{"formula": "rhombohedral Zn2IrSr", "sg": "R3m, rhombohedral", "xc": "PBEsol", "θD^el [K]": 215.9}
{"formula": "Ba3Se2Te", "sg": "P-3m1", "xc": "PBEsol", "θD^el [K]": 199.5}
{"formula": "tetragonal Al2CuAsS2", "sg": "I-4m2, tetragonal", "xc": "PBEsol", "θD^el [K]": 388.9}
{"formula": "tetragonal Cu2CaSiSe4", "sg": "I-42m, tetragonal", "xc": "HSE06", "θD^el [K]": 207.8}
{"formula": "monoclinic Al4Ga2N5As", "sg": "Cm, monoclinic", "xc": "PET-OMat-S (machine-learned potential)", "θD^el [K]": 610.5}
{"formula": "orthorhombic In2Mg2IBr3Cl2", "sg": "Fmmm, orthorhombic", "xc": "PBEsol", "θD^el [K]": 217.0}
{"formula": "hexagonal NiRuV", "sg": "P-6m2, hexagonal", "xc": "PBEsol", "θD^el [K]": 439.7}
{"formula": "LuScV2O8", "sg": "I-4m2", "xc": "PBEsol", "θD^el [K]": 468.6}
{"formula": "hexagonal Na2K4AsP", "sg": "P-6m2, hexagonal", "xc": "PBEsol", "θD^el [K]": 245.1}
{"formula": "tetragonal TaZr", "sg": "P4/nmm, tetragonal", "xc": "HSE06", "θD^el [K]": 272.6}
{"formula": "tetragonal InAlLi2Se4", "sg": "I-4, tetragonal", "xc": "PBEsol", "θD^el [K]": 222.4}
{"formula": "anti-NiAs-type NbN", "case": "10 GPa", "xc": "r2SCAN", "θD^el [K]": 786.3, "experiment": "NbN (phase not stated) at ambient pressure: Debye temperature = 309 K"}
{"formula": "gamma-AlTi", "xc": "r2SCAN", "θD^el [K]": 584.2}
{"formula": "tetragonal Rb2PoBr6", "sg": "I4/m, tetragonal", "xc": "PBEsol", "θD^el [K]": 96.12}
{"formula": "Ag2O3", "sg": "Fdd2", "xc": "r2SCAN", "θD^el [K]": 337.9}
{"formula": "tetragonal LaTeF", "sg": "P4/nmm, tetragonal", "xc": "PET-MAD-S 1.6 (machine-learned potential)", "θD^el [K]": 244.7}
{"formula": "orthorhombic VTiHfN3", "sg": "Imm2, orthorhombic", "xc": "PBEsol", "θD^el [K]": 646.4}
{"formula": "cubic ZnBeB", "sg": "F-43m, cubic", "xc": "PBEsol", "θD^el [K]": 677.7}
{"formula": "Rh2PtCu3", "sg": "Amm2", "xc": "PBEsol", "θD^el [K]": 355.9}
{"formula": "tetragonal AuMoV2", "sg": "P4/mmm, tetragonal", "xc": "HSE06", "θD^el [K]": 311.8}
{"formula": "orthorhombic Ga2In2AsSb3", "sg": "Pmm2, orthorhombic", "xc": "PBEsol", "θD^el [K]": 228.1}
{"formula": "rhombohedral TaAgCl6", "sg": "R-3, rhombohedral", "xc": "BEEF-vdW", "θD^el [K]": 138.8}
{"formula": "tetragonal SnFr2Cl4", "sg": "I4/mmm, tetragonal", "xc": "PBEsol", "θD^el [K]": 125.7}
{"formula": "tetragonal GaCu2Pd", "sg": "P4/mmm, tetragonal", "xc": "HSE06", "θD^el [K]": 306.5}